First-principles data

At the PBEsol on HSE06 geometries level, the (C_O + La_Zr) complex in monoclinic zirconium(IV) oxide (space group P21/c, monoclinic) (charge 0, spin 1/2, on the O site with 4 Zr at a mean 2.21 Å, about C1 symmetry, nucleus: Zr with 6 O at 2.02 to 2.39 Å and 1 C at 2.15 Å, 2.15 Å from the atom with the most spin) (remark: the isotropic part is numerically unsure by about 3 MHz; the isotropic part lacks core polarization) shows a ⁹¹Zr isotropic hyperfine coupling constant of 9.28 MHz.